[r²SCAN+rVV10] a single Zr adatom at an A step (with a square microfacet) of Ag(111) (remark: this method missed its lab check on metal adatoms; functionals disagree on its spin; one such structure, met by chance): adsorption energy of the atom from vacuum, after it has incorporated into or reconstructed the surface = -4.605 eV
[RPBE] single Mo adatom at a B step (with a triangular microfacet) of fcc Co(111) (remark: the same calculation in r2SCAN+rVV10 missed its lab check on metal adatoms; functionals disagree on its spin; one such structure, met by chance): adsorption energy of the atom from vacuum, after it has incorporated into or reconstructed the surface = -4.109 eV
[r²SCAN+rVV10] single Al adatom at a B-type step on Al(111) with 50% Ta in the edge row, at every other site (remark: this method missed its lab check on metal adatoms; the added element's arrangement is assumed; one such structure, met by chance): adsorption energy of the atom from vacuum, after it has incorporated into or reconstructed the surface = -3.957 eV